{"compound": "one Sn atom on defect-free freestanding single-layer 1T-ZrS2", "system": "transition state for permeation through the layer", "method": "r2SCAN+rVV10", "normal distance to the central plane of the 2D layer [angstrom]": 0.84, "Bader charge of Sn [e]": 0.35, "Hirshfeld atomic spin moment, Sn [μ_B]": 0.00, "total magnetisation [μ_B]": 0, "shortest tin–sulfur distance [angstrom]": 2.50, "shortest tin–zirconium distance [angstrom]": 2.75}
{"compound": "Ir single atom + V_Se(top) + V_Se(bottom), nearest pair, in free-standing 1T-PtSe2 monolayer", "system": "at its adsorption site", "method": "r2SCAN+rVV10", "remark": "this method missed its lab check", "normal distance to the central plane of the 2D layer [angstrom]": 1.32}
{"compound": "lone magnesium atom on a free-standing one-layer 1H-WSe2 membrane with one vacant Se column (two Se atoms missing)", "system": "transition state for permeation through the layer", "method": "r2SCAN+rVV10", "normal distance to the central plane of the 2D layer [angstrom]": 0.00, "Bader charge of Mg [e]": 1.48, "Hirshfeld atomic spin moment, Mg [μ_B]": 0.00, "total magnetisation [μ_B]": 0, "shortest magnesium–tungsten distance [angstrom]": 2.54, "shortest magnesium–selenium distance [angstrom]": 2.77}
{"compound": "one W atom on free-standing pristine monolayer 1T-TiS2", "system": "where it lands", "method": "r2SCAN+rVV10", "remark": "this method missed its lab check", "normal distance to the central plane of the 2D layer [angstrom]": 2.06}